Simulation summary

crystal	symmetry	theory	result
CaNiSi2	Cmcm, orthorhombic	DFT-r2SCAN	interband ε2 (3 eV) 11; interband ε2 (5 eV) 7.7
Mn6Sn2CN	P4/mmm, tetragonal	DFT-r2SCAN	interband ε2 (0.5 eV) 44; interband ε2 (0.75 eV) 41; interband ε2 (1 eV) 30; interband ε2 (1.25 eV) 28; interband ε2 (1.5 eV) 24; interband ε2 (2 eV) 16